crystal; space group; system; observed; functional; remark; result
monoclinic AgF4Rh; P2_1/c; neutral silver-on-rhodium antisite defect, supercell size: 24 atoms; -; r2SCAN+D3(BJ)-ATM; -; "theoretical widest gap in the density of states around E_F 0.737 eV; theoretical energy gap between occupied and unoccupied states 0.000 eV"
LiNbO3-type ZnGeO3; R3c; Sn substituting for Ge, 1 in 8; -; DFT-LDA; doubtful: it includes the strain energy of another functional's geometry; energy of substitution 0.38 eV
hexagonal Ge2Mn6P(10-10) surface; P-62m; 10.9 Å slab; -; HSE06 hybrid DFT; -; workfunction 4.25 eV
hexagonal CN4Nb3Ta2; P-6m2; nitrogen-site boron (next to 3 Nb and 3 Ta), 1/16 substitution; -; r2SCAN meta-GGA; -; energy of substitution 3.59 eV
CaLaIr; Pnma; Sr substituting for Ca, 1 in 8; -; DFT (PBEsol); -; mean density of states in a window of roughly ±0.4 eV centred on E_F 0.629 states/eV per atom
Ni2In-type AlZr2; -; -; AlZr2 (phase not stated): band gap 0 eV (metallic, no gap); HSE06 hybrid DFT; -; theoretical band gap 0.00 eV
TaNbMoCr; F-43m; (110) surface, 6.6 Å film; -; HSE06 hybrid DFT; -; theoretical band gap 0.00 eV
monoclinic IrNi2Pt8RuSi8; Pm; -; -; HSE06 hybrid DFT; -; mean density of states in a window of roughly ±0.4 eV centred on E_F 0.317 states/eV per atom
tetragonal CoHoIn5; P4/mmm; cobalt-site nickel, 1/4 substitution; -; DFT (PBEsol); doubtful; energy of substitution -0.40 eV
monoclinic Hf2S5SeTi; Cm; -; -; HSE06+D3; -; theoretical minimum direct band gap 1.259 eV
tetragonal KNa2NiO2; I4/mmm; neutral sodium vacancy, 30-atom cell, μ_i = μ_i(pure element); -; DFT-LDA; doubtful: it includes the strain energy of another functional's geometry; energy of formation 1.75 eV
Ti3ZnN; Pm-3m; neutral Ti-on-Zn antisite, 35-atom cell, from the pure elements; -; r2SCAN meta-GGA; -; energy of formation 0.89 eV
trigonal BeHg2Te3; P3m1; neutral mercury vacancy (site 1 of 4), supercell size: 36 atoms; -; r2SCAN0; doubtful; "theoretical widest gap in the density of states around E_F 0.765 eV; total magnetization of the cell 0.000 μB"
triclinic ordered GaTe0.5Se0.5; P-1; neutral selenium-on-gallium antisite defect (site 4 of 4), supercell size: 32 atoms; -; r2SCAN+D3(BJ); -; "total magnetization of the cell 1 μB; maximum local spin moment 0.360 μB"
orthorhombic LaNiO3; Imma; -; -; HISS; -; maximum local spin moment 1.281 μB
rhombohedral AgAu4Ga2La; R-3m; neutral lanthanum self-interstitial, 32-atom cell, μ_i = μ_i(pure element); -; HSE06 hybrid DFT; doubtful: it includes the strain energy of another functional's geometry; energy of formation 1.48 eV
hexagonal CaLaPt4Sn2; P-6m2; tin-site lead, 1/8 substitution; -; DFT (PBEsol); -; energy of substitution 0.89 eV
tetragonal As2BaNbNi; I-4m2; neutral barium vacancy, supercell size: 25 atoms; -; TASK; -; mean density of states in a window of roughly ±0.4 eV centred on E_F 0.504 states/eV per atom
rhombohedral C2Nb3; R-3c; -; -; DFT-LDA; doubtful: it includes the strain energy of another functional's geometry; ΔE_f -0.59 eV/atom
monoclinic S2Se6Sn3Ta; P2/m; two-dimensional crystal, 1 layer thick; -; rVV10; -; cleaving energy 0.37 J/m2
Ti2Rh; Cmcm; (001) surface, 8.7 Å film; -; DFT (PBEsol); -; mean density of states in a window of roughly ±0.2 eV centred on E_F 1.149 states/eV per atom
monoclinic MoNbW4(100) surface; C2/m; 11.7 Å slab; -; DFT (PBEsol); -; E_surf 3.74 J/m2
rhombohedral AuCu5Sn6(11-20) surface; R-3; 10.8 Å slab; -; r2SCAN+D3(BJ)-ATM+SOC; doubtful: it includes the strain energy of another functional's geometry; E_surf 0.99 J/m2
hexagonal AsAuSr; P-6m2; gold-site mercury (site 2 of 2), 1/12 substitution; -; r2SCAN+SOC; doubtful: it includes the strain energy of another functional's geometry; energy of substitution 0.97 eV
monoclinic Ba4CaO6Sr; C2/m; -; -; r2SCAN meta-GGA; -; theoretical band gap 2.52 eV
monoclinic AsPSr2Zn(100) surface; P2_1/m; 7.0 Å slab; -; HSE06 hybrid DFT; -; E_surf 0.36 J/m2
tetragonal Ca2SrZn3(110) surface; P4/mmm; 10.4 Å slab; -; HSE06 hybrid DFT; -; workfunction 3.00 eV
Ge7S2SeTe4; Cm; neutral S vacancy (site 1 of 2), 42-atom cell; -; HISS; -; theoretical energy gap between occupied and unoccupied states 0.171 eV
tetragonal GeIn2N4Zn(100) surface; I-42m; 11.9 Å slab; -; HISS; -; theoretical band gap 0.69 eV
Ni3GeSi2; -; (001) film, about 8 Å thick ({101} on the underlying tetragonal axes), with Pt for the outermost Ni; -; DFT (PBEsol); -; mean density of states in a window of roughly ±0.2 eV centred on E_F 0.451 states/eV per atom
tetragonal MoW6(100) surface; I4/mmm; 4.7 Å slab; -; EAM (force field); -; E_surf 2.92 J/m2
monoclinic Ga7P5Sb2; Cm; gallium-site tin (site 3 of 7), 1/21 substitution; -; DFT-LDA; doubtful: it includes the strain energy of another functional's geometry; energy of substitution 1.26 eV